gas-phase reaction Hf(CH3)2Cp2 + cyclo[NHSiH2NHSiH2] → Hf(NHSiH2NHSiH2CH3)(CH3)Cp2, second reactant: a molecular model of a silazane ring of two Si; surface modeled: silicon nitride / r²SCAN-D4//ωB97X-D3(BJ) (remark: not checked against measurements; a structure keeps a stray imaginary mode) / reaction enthalpy at 298 K -155.2 kJ/mol
the gas-phase dissociative ionization e⁻ + GeEt3Cl → GeEt3⁺ + Cl + 2 e⁻ / PBE0-D3(BJ)//ωB97X-D3(BJ) (remark: not checked against measurements) / thermochemical threshold energy at 0 K 10.51 eV
otherwise H-covered Si(001) with a (2×1) reconstruction, reaction Ge2H6(g) → GeH3* + GeH3* (dissociative adsorption; GeH3 goes to the Si atom and GeH3 to the As atom) at the two atoms of one dimer (bare Si and bare As), 2.36 nm² cell / rev-vdW-DF2//r²SCAN+rVV10 (remark: r2SCAN+rVV10 missed its lab check on barriers) / activation barrier (from the adsorbed state) 0.55 eV / transition-state energy (relative to the separated reactants) 0.14 eV / reverse barrier 0.67 eV / overall barrier (largest rise from any state to a later one) 0.55 eV
Ir(111) slab with a CO adsorbate layer, 1.03 nm² cell / optB88-vdW//rev-vdW-DF2 (remark: at best metastable in rev-vdW-DF2; a forced packing, past saturation) / mean adsorption energy per adsorbate (negative if bound) (18.4 per nm²) -0.49 eV
bare NiAl(110), surface Al atom (bonded to 6 Ni and 4 Al, and to Ga of the adsorbate; level with the adsorbate-free surface's top heavy atom) beside reacted GaEt3 (split into C4H10Ga (on Al and Ni) and C2H5 (on Al and Ni)), coverage 1.08 per nm² / r²SCAN ΔSCF on r²SCAN+rVV10 geometries (remark: its lab check passed, but had no case like this; its calibration, in a metal, may not carry over; other products may be lower) / core-level Al 2p3/2 binding energy (from the Fermi level, calibrated to one measured line) 72.48 eV
amorphous In-Ga-Zn oxide (In:Ga:Zn = 4:1:1), In atom (bonded to 6 O; 2.72 Å from the defect) at interstitial H (charge +1; as a hydroxyl; nearest metals In at 2.7 Å, Ga at 2.7 Å, In at 2.7 Å, In at 2.8 Å and In at 2.9 Å) / r2SCAN meta-GGA (remark: not checked against measurements; a learned potential made the glass; without the cell's charged background, about 0.2 eV higher per unit of positive charge; with the core hole its sign may differ) / initial-state In 1s binding-energy shift (relative to its element's mean in the defect-free film) 0.52 eV / initial-state In 1s binding-energy shift (relative to the same atom without the defect) 0.23 eV
(101)-oriented alpha-cristobalite SiO2 with 4.9 Q3 Si-OH surface sites per nm², band of the bend of OH bonded to In and Si (one mode per cell) at the reacting site after the step O-H* + InMe3 → O-InMe2* + CH4, 1.6 nm² cell / rev-vdW-DF2 (remark: not checked against measurements; the product may have lower forms) / infrared intensity (per cell, field normal to the surface) 55 km/mol
Y,Ta-codoped polar orthorhombic ZrO2 (Pca2₁) with 6.25% Y and 6.25% Ta on the cation sites, stress-free, one quasi-random Zr28Y2Ta2O64 cell, lowest unconstrained path found for polarization reversal in 32 formula units / r2SCAN meta-GGA (remark: not checked against measurements) / switching barrier 30.3 meV per formula unit
clean (100)-oriented TiN surface, reaction [C4H9S]* + WCl5 → Cl* + [C4H9S]WCl4 at a full inhibitor layer of butanethiol (bound by BuSH → C4H9S* + ½ H2; 5.6 per nm²), 1.78 nm² cell, gas at 10 Pa / transition-state theory on r²SCAN+rVV10 (remark: not checked against measurements; from a constrained structure, not a true saddle; in the adsorbed product the ligand only bridges to the surface; other bonds change too; the reference layer relaxed to a lower form; the top may be a constrained point on the way into the layer; with estimated vibrations) / log10 of the net rate per site in s⁻¹, ignoring competing reactions (250 °C) -21.2 / log10 of the net rate per site in s⁻¹, ignoring competing reactions (400 °C) -16.7 / log10 of the net rate per site in s⁻¹, ignoring competing reactions (550 °C) -13.8
gas-phase reaction TaCp(CO)4 → Ta(CO)4 + Cp / RPBE//PBE0-D3(BJ) (remark: not checked against measurements) / reaction enthalpy at 298 K 412.9 kJ/mol
amorphous multicomponent oxide with In, Ga and Zn cations in a mole ratio of 1:4:1, O atom (bonded to 3 Ga at 1.85 to 1.97 Å), defect-free, quenched sample 2 / r²SCAN with semicore states (remark: such values missed their lab check; a learned potential made the glass) / quadrupole coupling C_Q of ¹⁷O 5.56 MHz
Al-doped polar orthorhombic ZrO2 (Pca2₁) with Al on 6.25% of cation sites, compensating vacancies on 1.56% of O sites, and the dopants filling adjacent cation planes normal to b in turn, stress-free, Zr30Al2O63 cell, single domain, axis 1 the long one and 3 along the polarization as counted from fluorite / HSE06 hybrid DFT (remark: not checked against measurements) / piezoelectric constant e33 -1.57 C/m² / piezoelectric constant e31 -2.19 C/m² / piezoelectric constant e32 -1.70 C/m² / piezoelectric constant e15 -0.30 C/m² / piezoelectric constant e24 0.74 C/m²
gas-phase dissociation Zr(NMe2)2⁻ → Zr(NMe2) + NMe2⁻ / ωB97M-V//ωB97X-D3(BJ) (remark: not checked against measurements; a ground state's spin is unsure) / dissociation energy at 0 K 3.64 eV
bare (111)-oriented Cu2O surface, ordered monolayer of the phosphonic acid C6H2F5O3P (R-PO(OH)2 → RPO3H* + H*, R = pentafluorophenyl, H* on a surface anion), 2.15 molecules per nm², 2 per cell / BEEF-vdW on rev-vdW-DF2 geometries (remark: this kind of calculation missed its lab check; such changes were mostly too negative; a non-stoichiometric surface may be more stable; a proton has passed between the heads, so the equation gives their average form; includes a rearrangement of the surface) / change in work function on coating (the step in the vacuum level, with no band bending) 0.63 eV
amorphous multicomponent oxide with In, Ga and Zn cations in a mole ratio of 2:3:1, In atom (bonded to 6 O; 3.75 Å from the defect) at interstitial H (charge -1; as H on metal; nearest metals In at 1.8 Å, Ga at 1.8 Å, Zn at 2.8 Å, Ga at 3.0 Å and In at 3.1 Å) / HSE06 on r²SCAN geometries (remark: such values missed their lab check, which had only other elements; a learned potential made the glass; usually not the lowest form at this charge) / quadrupole coupling C_Q of ¹¹⁵In -238 MHz
C (Fd-3m), substitutional Bi on the C site at the (111) intrinsic stacking fault, charge +1 / r²SCAN (VASP) / Bader charge of Bi (on the site nearest the fault plane) 1.6 e / shortest Bi-C distance (on the site nearest the fault plane) 1.927 Å / displacement of Bi off its site (on the site nearest the fault plane) 0.04 Å / Bader charge of Bi (far from the fault) 1.6 e / shortest Bi-C distance (far from the fault) 1.921 Å / displacement of Bi off its site (far from the fault) 0.01 Å